wet-chemical oxidation of the Si-C bond in a SiOCH low-k dielectric (Si(OH)2F-CH3 cluster) by aqueous H2O2, explicit solvation by 3 extra waters, 1 molar etchant, oxidation in more than one elementary step by PBE0-D3(BJ)/SMD//B3LYP-D4 (remark: this method missed its lab check; in ωB97M-V/SMD it lies below a neighboring minimum, so is no barrier from that side) → free energy of TS1 (Si–O formation with H transfer) relative to the isolated reactants at 25 °C 60.1 kJ/mol